At the EAM (force field) level, Ni₂AgPb (space group I4/mmm) shows a highest zone-centre vibration of the computed cell of 161.4 cm⁻¹. At the PET-OMat-S (machine-learned potential) level, Cu₃Ag₃Sn₂ (space group Pmm2) (1/1 SL) shows a highest zone-centre vibration of the computed cell of 172.3 cm⁻¹.